{"formula": "NbTa2SbO10", "sg": "Pm, No. 6", "case": "[100] axis strained uniaxially by -1%", "xc": "PET-OMAD-S (machine-learned potential)", "volume [Å³ per atom]": 13.7}